r²SCAN run on SrAs4O6Br2 (I4/mmm) (remark: doubtful: it includes the strain energy of another functional's geometry) finished: E_form = -1.2 eV per atom
WC run on tetragonal Co₂PdSi₂ (P4/mbm), +2.4% biaxial strain in the (100) plane finished: computed E_g = 0.0 eV